## Hg$_{2}$IrF$_{8}$ (space group C2/m)
r2SCAN meta-GGA results
effective DOS N$_{v}$ (T = 300 K): 6e+20 cm⁻³
separation of the two highest valence bands in the VBM spin channel: 0.26 eV
ΔE to VB top of opposite spin: 0.29 eV

## Y2PdZn7 (space group P-4m2)
r2SCAN meta-GGA results
nearest-neighbour spacing d(Zn–Zn): 2.42 angstrom
first-neighbor distance r(Pd–Zn): 2.52 angstrom
first-neighbor distance r(Y–Zn): 3.11 angstrom

## V2AuAl (space group P4/mmm)
r2SCAN meta-GGA results
ε$_{1}$ at 633 nm: 11
imaginary permittivity ε″ at 633 nm: 19

## BaMgIrAl$_{2}$ (space group P4/mmm)
r2SCAN meta-GGA results
DOS(E$_{F}$): 0.33 per eV per atom

## C$_{15}$H$_{19}$ClN$_{2}$Pd (space group P$\bar{1}$)
r²SCAN+rVV10 results
first-neighbor distance r(N–H): 1.02 angstrom
first-neighbor distance r(H–C): 1.08 angstrom
first-neighbor distance r(N–C): 1.34 angstrom
nearest-neighbour spacing d(C–C): 1.38 angstrom
first-neighbor distance r(Pd–C): 2.01 angstrom
first-neighbor distance r(Pd–Cl): 2.33 angstrom

## BiZrS$_{2}$ (space group C2/c)
r2SCAN meta-GGA results
average partial charge on bismuth by Bader partitioning: 0.40 e
average partial charge on zirconium by Bader partitioning: 2.00 e
average partial charge on sulfur by Bader partitioning: -1.20 e

## La$_{5}$Sn$_{2}$Si$_{2}$ (space group Cmce)
r2SCAN meta-GGA results
EFG V$_{zz}$ (Sn): 10.5 ×10²¹ V/m²
asymmetry parameter of the electric field gradient at Sn: 0.31
EFG V$_{zz}$ (Si): 3.47 ×10²¹ V/m²
asymmetry parameter of the electric field gradient at Si: 0.18

## TiW$_{4}$ (space group C2/m)
r2SCAN meta-GGA results
worst-axis ρ$_{0λ}$: 12.1 ×10⁻¹⁶ Ω m²

## K$_{5}$V$_{3}$F$_{14}$ (space group Cccm)
r²SCAN+U results
first-neighbor distance r(V–F): 1.91 angstrom
first-neighbor distance r(K–F): 2.55 angstrom

## Ag$_{5}$Au$_{7}$ (space group C2/m)
r2SCAN meta-GGA results
unscreened free-carrier plasma energy ħω_p: 7.38 eV
minimum unscreened plasma energy over polarizations: 7.09 eV
plasmonic quality factor −ε$_{1}$/ε$_{2}$ at 633 nm: 6.4
fraction of incident sunlight absorbed by an opaque specimen: 17 %
daylight transmission at 10 nm thickness: 63 %
width of the hyperbolic region: 0.00 eV

## NbO$_{2}$Br (space group Pnma)
r²SCAN+rVV10 results
average Bader volume of Nb: 9.6 Å^3
average Bader volume of O: 13.1 Å^3
average Bader volume of Br: 33.3 Å^3

## Ta$_{4}$MnGe (space group P4/mcc)
r2SCAN meta-GGA results
enthalpy of formation: -0.18 eV/atom

## AgCuP$_{2}$S$_{6}$ (space group C2/c)
r2SCAN meta-GGA results
EFG V$_{zz}$ (P): -3.45 ×10²¹ V/m²
asymmetry parameter of the electric field gradient at P: 0.61

## C$_{4}$H$_{11}$N$_{2}$O$_{6}$P (space group P2$_{1}$)
r²SCAN+rVV10 shifted to the HSE06 gap results
long-wavelength index of refraction: 1.56
electronic dielectric constant: 2.43
n at 589 nm: 1.57
static electronic birefringence: 0.055
birefringence at 589 nm: 0.059
Abbe's number: 62

## Ag$_{8}$In$_{2}$Ga$_{3}$ (space group P2/m)
r2SCAN meta-GGA results
unscreened free-carrier plasma energy ħω_p: 5.55 eV
minimum unscreened plasma energy over polarizations: 5.02 eV
energy of the lowest-lying plasmon: 9.34 eV
plasmonic quality factor −ε$_{1}$/ε$_{2}$ at 633 nm: 1.1
fraction of incident sunlight absorbed by an opaque specimen: 21 %
daylight transmission at 10 nm thickness: 21 %

## Mg$_{3}$WRh$_{4}$ (space group P4/mmm)
r2SCAN meta-GGA results
interband imaginary permittivity ε″ at 0.5 eV: 76
interband imaginary permittivity ε″ at 0.75 eV: 37
interband imaginary permittivity ε″ at 1 eV: 33
interband imaginary permittivity ε″ at 1.25 eV: 33
interband imaginary permittivity ε″ at 1.5 eV: 24
interband imaginary permittivity ε″ at 2 eV: 17

## HgPuRuO$_{6}$ (space group C2/c)
r²SCAN+U results
E_above_hull: 132 meV/atom
mass per unit volume: 8.48 g/cc

## Fr$_{3}$PtH$_{5}$ (space group P4/mbm)
HSE06 hybrid DFT results
theoretical E$_{g}$: 2.62 eV

## GaAlS$_{2}$ (space group C2/c)
r²SCAN+rVV10 results
enthalpy of formation: -0.81 eV/atom

## KNiAl2(PO4)3·2H2O (space group C2/c)
r²SCAN+U results
Ni quadrupolar coupling magnitude: 3.14 MHz
highest NQR transition frequency for Ni: 1.77 MHz
EFG V$_{zz}$ (Al): -0.69 ×10²¹ V/m²
asymmetry parameter of the electric field gradient at Al: 0.64
Al quadrupolar coupling magnitude: 2.45 MHz
highest NQR transition frequency for Al: 0.688 MHz

## triple perovskite Ba$_{3}$CoNb$_{2}$O$_{9}$
r²SCAN+U results
avg. spin mag. moment per Co (own + induced): 3 Bohr magnetons

## Ba$_{2}$SnGeTe$_{5}$ (space group Cmc2$_{1}$)
r²SCAN+rVV10 results
Te 5p contribution to N(E$_{F}$) in states per eV per Te atom: 0.20

## trigonal CsYZnCl6 (space group P312)
r²SCAN+rVV10 results
EFG V$_{zz}$ (Cs): -6.56 ×10²¹ V/m²
asymmetry parameter of the electric field gradient at Cs: 0.00
Cs quadrupolar coupling magnitude: 0.544 MHz
highest NQR transition frequency for Cs: 0.117 MHz
EFG V$_{zz}$ (Y): 1.48 ×10²¹ V/m²
asymmetry parameter of the electric field gradient at Y: 0.00

## Tm$_{15}$S$_{22}$ (space group C2/m)
r2SCAN meta-GGA results
absorption cross section per unit volume of a small sphere in water from 400 to 700 nm: 1.2 μm²/μm³
absorption cross section per unit volume of a small sphere in water from 700 to 1350 nm: 1.4 μm²/μm³

## Na$_{2}$SrCeTe$_{4}$ (space group P2/m)
r²SCAN+rVV10 shifted to the HSE06 gap results
theoretical onset energy in excess of the band gap E$_{g}$: 0.38 eV
E$_{onset}$ (direct absorption, α = 10/μm): 1.85 eV
absorption coefficient at 589 nm from direct transitions: 27 per μm
ideal solar cell efficiency for a 0.5 μm thick absorber with direct absorption only: 22.7 %

## ScMg$_{2}$Au (space group P4mm)
r2SCAN meta-GGA results
mean atomic volume: 20.5 Å3/atom

## Na$_{4}$Se$_{3}$S (space group P3m1)
r2SCAN meta-GGA results
enthalpy of formation: -0.99 eV/atom

## RbNaFe2Br8 (space group C2/m)
r²SCAN+U+rVV10 shifted to the HSE06 gap results
E$_{onset}$ (direct absorption, α = 1/μm): 3.05 eV
theoretical onset energy in excess of the band gap E$_{g}$: 0.07 eV
E$_{onset}$ (direct absorption, α = 10/μm): 3.26 eV
absorption coefficient at 589 nm from direct transitions: 0.00 per μm
ideal solar cell efficiency for a 0.5 μm thick absorber with direct absorption only: 3.9 %

## K3Ni2PaO6 (space group C2/m)
HSE06 hybrid DFT results
theoretical minimum direct band gap: 4.98 eV
theoretical energy gap including spin-orbit interaction: 4.61 eV

## RaPd$_{2}$S$_{4}$ (space group P2$_{1}$/m)
r2SCAN meta-GGA results
mean atomic volume: 23.2 Å3/atom

## CaZn2Ge2 (space group C2/m)
r2SCAN meta-GGA results
mean imaginary part of the interband dielectric function from 800 to 2500 nm: 23

## VRuRhPt (space group Pmmm)
r2SCAN meta-GGA results
lightness in the CIE L*a*b* color space: 88
CIELAB a*: -1
CIE 1976 b* coordinate: -1
chroma in the CIE L*a*b* colour space: 2